Computed values

Within HSE06, Al₅As₃PSb (Cm) (remark: doubtful: it includes the strain energy of another functional's geometry) is found to have a ΔE_mix vs. Imm2 Al₅As₄Sb and Imm2 Al₅P₄Sb of 2.297 meV/atom.
Al₅As₂P₂Sb (Imm2) was studied in PBEsol+D3 (remark: doubtful: it includes the strain energy of another functional's geometry), where its ΔE_mix vs. Imm2 Al₅As₄Sb and Imm2 Al₅P₄Sb equals 2.435 meV/atom.